Simulation summary

homogeneous gas-phase protolytic reaction between Ta(CH3O)2Br3 and CH3OH producing Ta(CH3O)3Br2 and HBr; PBE0-D3(BJ)//ωB97X-D3(BJ) (remark: the same calculation in ωB97M-V missed its lab check on activation energies; the saddle lies below the separated products); enthalpy of activation at 298 K (singlet pathway, from separated reactants): -4.0 kJ/mol
the reaction RuF5* → RuF4* + F* on Al/Ru-terminated RuAl(110); rev-vdW-DF2 (remark: this method puts whole depositions too far uphill); ΔE_rxn (species adsorbed separately): -1.02 eV
pristine (110) face of NiAl, ordered monolayer of the carboxylic acid C7H6O2 (R-COOH → RCOO* + ½ H2, R = phenyl), 3.46 molecules/nm², 2 per cell; optB88-vdW on rev-vdW-DF2 geometries (remark: not checked against measurements); SAM formation energy per molecule vs the unfunctionalized surface and gas-phase precursor (negative if exothermic): -2.06 eV
the transition state of the gas-phase protolysis RuCp2 + HBr → RuCpBr + CpH, singlet path; ωB97X-D3(BJ); d(Ru–C) of the breaking bond: 2.19 angstrom; bond order (Mayer) of the Ru–C bond undergoing cleavage: 2.13; d(H–Br) of the breaking bond: 2.22 angstrom; bond order (Mayer) of the H–Br bond undergoing cleavage: 0.18; d(Ru–Br) of the forming bond: 3.43 angstrom; Mayer bond order of the forming Ru-Br bond: 0.21